Computed values

[PBEsol on r2SCAN+rVV10 geometries] a free-standing (100) film of 6 cation layers cut from brookite (Pbca) TiO2, indexed on a 9.2 × 5.4 × 5.1 Å cell, with 1 × (O replaced by NH) on each face per 28 Å² cell (remark: not checked against measurements; these methods wrongly put other TiO2 phases below rutile): energy relative to the bulk rutile (P42/mnm) phase and free NH3 and H2O at 0 K = 433.8 meV per cation, bulk energy of the corresponding polymorph with respect to rutile (P42/mnm) = -41.9 meV per cation